- rhombohedral AlGa2InO6 (#146): WC calculated lowest direct bandgap 2.815 eV